| crystal | case | functional | remark | zinc-67 quadrupolar coupling C_Q [MHz] |
|---|---|---|---|---|
| amorphous InGaZnO4 of low density (4.75 g/cm³) | Zn atom (bonded to 4 O; to 3 O without the defect; 2.86 Å from the defect) at interstitial H (charge +1; as a hydroxyl; nearest metals In at 2.7 Å, In at 2.8 Å, Zn at 2.9 Å, In at 3.2 Å and In at 3.6 Å) | HSE06 on r2SCAN geometries | such values missed their lab check; a learned potential made the glass; includes a lasting rearrangement of the glass | 40.3 |